Q: What does DFT-r2SCAN give for OsO(PO4) (C2/c)?
A: The shortest P–O bond length is 1.53 Å and the shortest Os–O bond length is 1.86 Å.

Task: estimate the r2SCAN+U result for MgNiO3 (Pnma).
Answer: shortest Ni–O bond length 1.86 Å and shortest Mg–O bond length 2.03 Å

Q: What does DFT-r2SCAN give for CrFe₂Pd₆ (Fmmm, #69)?
A: The shortest Fe–Pd bond length is 2.60 Å and the shortest Cr–Pd bond length is 2.63 Å.

Task: estimate the r2SCAN+rVV10 result for C19H15N2P (P-1).
Answer: shortest H–N bond length 1.02 Å, shortest C–H bond length 1.08 Å, shortest C–N bond length 1.16 Å, minimum C–C interatomic distance 1.38 Å and shortest P–N bond length 1.72 Å